{"compound": "Au1 Bi1 Cs1 Na1", "space_group": "Ama2, no. 40", "method": "LDA", "hole mass (harmonic mean over directions) [m_e]": 0.247}
{"compound": "As3 Ba4 Bi1 O10", "space_group": "P1, no. 1", "method": "HISS", "calculated smallest direct gap [eV]": 4.037}
{"compound": "F6 Li1 Rb1 Ti1", "space_group": "P312, no. 149", "method": "r²SCAN", "volume [Å³ per atom]": 15.9}
{"compound": "Hg4 Mg1 Se4 Te1", "space_group": "I-4m2, no. 119", "method": "HSE06", "calculated band gap [eV]": 0.25}